Computed values

In<sub>2</sub>GaNAs<sub>2</sub> (space group P3m1, trigonal); DFT (PBE); lowest zone-center optical phonon frequency (negative if imaginary) 27.26 cm⁻¹
Hf<sub>3</sub>ZrCAs<sub>3</sub> (space group Amm2, orthorhombic); PET-OMAD-S (machine-learned potential); lowest zone-center optical phonon frequency (negative if imaginary) 67.68 cm⁻¹
InGaAl2N4 (space group P-42m); DFT (PBE); lowest zone-center optical phonon frequency (negative if imaginary) 152.1 cm⁻¹; mean electronic dielectric constant ε<sub>∞</sub> 5.756; static refractive index n(0) averaged over directions 2.399
PdNi<sub>3</sub>Pt<sub>2</sub>Si<sub>2</sub> (space group Pm, monoclinic); PET-OMat-S (machine-learned potential); lowest zone-center optical phonon frequency (negative if imaginary) 59.23 cm⁻¹